Computed values

[HSE06] MgPt4PdSb (No. 123) (remark: without LO-TO splitting): highest optical phonon frequency at Γ = 264 cm⁻¹
[SG4] Ba4Ag (No. 221) (remark: without LO-TO splitting): highest optical phonon frequency at Γ = 111 cm⁻¹
[MACE-MPA-0 (machine-learned potential)] LuTiNO2 (No. 24) (remark: without LO-TO splitting): highest optical phonon frequency at Γ = 773 cm⁻¹
[r2SCAN+rVV10] PdGeSe4 (No. 10) (remark: without LO-TO splitting): highest optical phonon frequency at Γ = 264 cm⁻¹
[r2SCAN] SrRuP (No. 129) (remark: without LO-TO splitting): highest optical phonon frequency at Γ = 366 cm⁻¹
[HSE06] LiAgAl2S4 (No. 82) (remark: without LO-TO splitting): highest optical phonon frequency at Γ = 442 cm⁻¹
[r2SCAN] WRu2Ni (No. 123), ε_[001] = +2%, uniaxial (remark: doubtful: differences from other cells or methods may come from unequal k-meshes, smearings or other settings; without LO-TO splitting): highest optical phonon frequency at Γ = 234 cm⁻¹
[PET-OMAD-S (machine-learned potential)] LaAlSeS (No. 6), (001) in-plane biaxial strain of +0.8% (remark: without LO-TO splitting): highest optical phonon frequency at Γ = 290 cm⁻¹
[r2SCAN] ordered Sr0.5Ca0.5Te3 (No. 81) (remark: without LO-TO splitting): highest optical phonon frequency at Γ = 167 cm⁻¹
[MACE-MPA-0 (machine-learned potential)] In4NAs3 (No. 156), at p = 4.5 GPa (remark: without LO-TO splitting): highest optical phonon frequency at Γ = 523 cm⁻¹
[CHGNet 0.3.0+D3(BJ) (machine-learned potential)] Y2SiMoO8 (No. 82) (remark: without LO-TO splitting): highest optical phonon frequency at Γ = 840 cm⁻¹
[r2SCAN] PbSn4S5 (No. 166) (remark: without LO-TO splitting): highest optical phonon frequency at Γ = 232 cm⁻¹
[HSE06] Sc2RuIn (No. 123) (remark: without LO-TO splitting): highest optical phonon frequency at Γ = 308 cm⁻¹
[r2SCAN] GaTaO4 (Cmmm), +3% uniaxial strain along [100] (remark: without LO-TO splitting): highest optical phonon frequency at Γ = 798 cm⁻¹
[HSE06] IrNiSi4 (No. 166) (remark: without LO-TO splitting): highest optical phonon frequency at Γ = 394 cm⁻¹
[PBEsol] ordered NaBr0.5Cl0.5 (No. 65) (remark: without LO-TO splitting): highest optical phonon frequency at Γ = 206 cm⁻¹
[PET-OMAD-S (machine-learned potential)] Nb2Co (No. 140), (110) in-plane biaxial strain of -1.5% (remark: without LO-TO splitting): highest optical phonon frequency at Γ = 287 cm⁻¹
[r2SCAN] LiLuNiSn (No. 216), under biaxial strain of +2% in the (001) plane, other dimensions fixed (remark: without LO-TO splitting): highest optical phonon frequency at Γ = 366 cm⁻¹
[PBEsol] La2PtPd (No. 225) (remark: without LO-TO splitting): highest optical phonon frequency at Γ = 105 cm⁻¹
[r2SCAN] Si3C (No. 164), ε_[11-20] = +3%, uniaxial (remark: without LO-TO splitting): highest optical phonon frequency at Γ = 741 cm⁻¹
[r2SCAN] Sr2Ca2SbBiO (No. 107), uniaxial strain ∥ [001]: +2%, transverse dimensions constant (remark: without LO-TO splitting): highest optical phonon frequency at Γ = 294 cm⁻¹
[PBEsol] ordered Cd0.6Hg0.4S (No. 160), uniaxial strain ∥ [0001]: -3%, transverse dimensions constant (remark: without LO-TO splitting): highest optical phonon frequency at Γ = 303 cm⁻¹
[HSE06] Be2CdZn2S5 (No. 160), (11-20) in-plane biaxial strain of +3% (remark: without LO-TO splitting): highest optical phonon frequency at Γ = 610 cm⁻¹
[r2SCAN+D3(BJ)] HgSbP (No. 8), ε_[010] = +0.8%, uniaxial (remark: without LO-TO splitting): highest optical phonon frequency at Γ = 352 cm⁻¹